DFT results

[r²SCAN on r²SCAN+rVV10 geometries] a free-standing (-111) film of 6 cation layers cut from monoclinic (P21/c) Hf0.5Zr0.5O2, Hf and Zr in alternate planes, bare, doped with 2 Gd for Hf and 1 O vacancy per 44 Å² cell, dopants in the outermost cation layer (remark: the same calculation in r2SCAN+rVV10 missed its lab check): segregation energy from the film's middle (negative if favorable) = -1.136 eV per Gd
[PBEsol on r²SCAN+rVV10 geometries] isolated slab with 6 metal-atom layers built from bulk ferroelectric Pca21 ZrO₂ in the (100) orientation, polar axis [001], bare (1×2) slab, 2 Gd on Zr sites and 1 oxygen vacancy per 51 Å², dopants in the topmost cation layer (remark: the same calculation in r2SCAN+rVV10 missed its lab check; the doped film is only metastable; the doped film is only metastable with the dopants in the middle): segregation energy from the film's middle (negative if favorable) = -0.464 eV per Gd